{"formula": "NbRu2Fe(110)", "sg": "P4/mmm, #123", "case": "6.6 Å thick layer", "xc": "optB86b-vdW+SOC", "remark": "doubtful: it includes the strain energy of another functional's geometry", "surface energy [J/m²]": 2.58}
{"formula": "PbN3Br(010)", "sg": "Pnma, #62", "case": "6.3 Å thick layer", "xc": "r2SCAN", "surface energy [J/m²]": 0.25}
{"formula": "TiIrCoAl(110)", "sg": "P4mm, #99", "case": "10.6 Å thick layer", "xc": "HSE03", "remark": "doubtful: it includes the strain energy of another functional's geometry", "surface energy [J/m²]": 1.71}
{"formula": "Cs2SnHg2Te4(100)", "sg": "C2/m, #12", "case": "8.1 Å thick layer", "xc": "r2SCAN", "surface energy [J/m²]": 0.19}
{"formula": "TiMn2Sb(110)", "sg": "Fm-3m, #225", "case": "8.5 Å thick layer", "xc": "BEEF-vdW", "remark": "doubtful: it includes the strain energy of another functional's geometry", "surface energy [J/m²]": 1.64}
{"formula": "Cs2KI3(10-10)", "sg": "P-3m1, #164", "case": "13.6 Å thick layer", "xc": "HSE06", "surface energy [J/m²]": 0.19}
{"formula": "K2AgVCl6", "sg": "P-3m1", "case": "(10-10) surface, 5.9 Å film", "xc": "SevenNet-0 (machine-learned potential)", "surface energy [J/m²]": 0.08}
{"formula": "CeRuSn(001)", "sg": "C2/m, #12", "case": "14.4 Å thick layer", "xc": "PET-OMat-S (machine-learned potential)", "surface energy [J/m²]": 1.00}
{"formula": "YGeS(100)", "sg": "I4/mmm, #139", "case": "5.6 Å thick layer", "xc": "PET-OMat-S (machine-learned potential)", "surface energy [J/m²]": 0.97}
{"formula": "Pt2Ni3Al5(110)", "sg": "P2/m, #10", "case": "8.2 Å thick layer", "xc": "PET-OMAD-S (machine-learned potential)", "surface energy [J/m²]": 1.88}
{"formula": "Cu2TeSe3(010)", "sg": "Cc, #9", "case": "5.7 Å thick layer", "xc": "HSE12", "remark": "doubtful: it includes the strain energy of another functional's geometry", "surface energy [J/m²]": 0.15}
{"formula": "KNa2P(110)", "sg": "Fm-3m, #225", "case": "7.6 Å thick layer", "xc": "r2SCAN", "surface energy [J/m²]": 0.51}
{"formula": "MnZnF4(010)", "sg": "P21/c, #14", "case": "9.6 Å thick layer", "xc": "SOGGA", "remark": "not the ground state; doubtful: it includes the strain energy of another functional's geometry", "surface energy [J/m²]": 0.50}
{"formula": "Y3Rh2Au3(10-10)", "sg": "P-62m, #189", "case": "12.3 Å thick layer", "xc": "PBEsol", "surface energy [J/m²]": 1.61}
{"formula": "Mg4In2N", "sg": "I41/amd", "case": "(110) surface, 6.2 Å film", "xc": "LDA", "remark": "doubtful: it includes the strain energy of another functional's geometry", "surface energy [J/m²]": 1.04}
{"formula": "Hf2Nb2CN2(100)", "sg": "Imm2, #44", "case": "11.0 Å thick layer", "xc": "HSE06", "remark": "doubtful: it includes the strain energy of another functional's geometry", "surface energy [J/m²]": 1.74}